Simulation summary

[PET-MAD-S 1.6 (machine-learned potential)] Ir7Ga in Fm-3m, substitutional mercury on the gallium site, 1/4 substitution: substitution energy = 2.33 eV
[MACE-MPA-0 (machine-learned potential)] Sr2Au3Ga4Sb in C222, substitutional zinc on the gallium site (site 1 of 3), 1/12 substitution: substitution energy = 0.23 eV